Simulation summary

* Np2Zr3Si4 [P21/c]: r²SCAN density 7.77 g/cm³, energy above competing phases -33 meV/atom, cohesive energy 5.76 eV/atom, states at Fermi level 0.68 per eV per atom